Computed values

## HfTaN (Cmmm)
r2SCAN-L results
E_f: -1.08 eV per atom

## RhSn2 (I4/mcm)
MS-B86bl results
E_f: -0.46 eV per atom

## CuAu-ordered silver indium selenide
PBEsol results
E_f: -0.36 eV per atom
measured: AgInSe2 (I-42d): formation enthalpy -241.8 kJ/mol

## W₃TaN₄ (Pm)
HSE06 results
remark: doubtful: it includes the strain energy of another functional's geometry
E_f: -0.13 eV per atom

## MgLuNO (P4/mmm)
PBEsol results
E_f: -2.26 eV per atom

## SrAuSi (P-6m2)
r2SCAN results
E_f: -0.71 eV per atom

## Cu₂HgSiSe₄ (I-42m)
PET-OMat-S (machine-learned potential) results
E_f: -0.28 eV per atom

## Sr2Ca2Bi2S (I4/mmm)
AM05 results
E_f: -1.23 eV per atom